Calculated properties

Calculations on randomly placed Ge atoms on Si sites in MoSi2 (I4/mmm, #139) (3.2 defects per 100 lattice sites, i.e. 5% of the Si sublattice) with GGA-PBEsol yield a root-mean-square displacement of atoms from their ideal lattice positions of 0.02 Å and a largest principal strain against the perfect crystal at equal volume (in any cell, uncertain by up to 2 points) of 0.1 %.